crystal	symmetry	system	functional	(0/+) level relative to the valence band maximum [eV]	(0/+) level's depth below the conduction band minimum [eV]
ZnGa2SiAs4	I-42m	Al on Zn's site	DFT-HSE06	1.68	0.00